Task: estimate the r2SCAN molecular dynamics result for the recoil ejection of V from the surface of bare VN(100) (kick along the outward normal to the V atom, which has 5 V-N bonds to the surface and lies 0.33 Å below the highest atom, 0.67 nm² cell at 0 K) (remark: not checked against measurements; r2SCAN probably overstates the slab's magnetism; the free atom's calculated spin isn't the real one's).
Answer: estimated asymptotic outward kinetic energy of V for an initial recoil energy of 8.125 eV 0.06 eV and estimated asymptotic outward kinetic energy of V for an initial recoil energy of 11.53 eV 3.60 eV